Simulation summary

Crystal; Space group; Case; Theory; On-site force constant of Pt (softest direction) [eV/Å²]; On-site force constant of Pt (intermediate direction) [eV/Å²]; On-site force constant of Pt (stiffest direction) [eV/Å²]
ZnInGaO4; R3m; Pt on Ga's site, ordered model, neutral, 1 unpaired electron; r²SCAN; 13.6; 25.3; 33.7